In<sub>7</sub>GaAl<sub>8</sub>As<sub>16</sub> in P-4, No. 81; r²SCAN; ΔH<sub>f</sub>: -0.51 eV per atom
LaMoN<sub>3</sub> in R3c, No. 161, neutral N monovacancy; r²SCAN; change in net magnetic moment per vacancy: 0.98 μB
NiV<sub>3</sub>O<sub>6</sub> in Ia-3, No. 206; r²SCAN; net magnetization: 0.30 μB/atom
(0001) Hf<sub>2</sub>Zr<sub>2</sub>Hg<sub>2</sub>C<sub>3</sub> surface in P-3m1, No. 164; r²SCAN; electron work function: 4.10 eV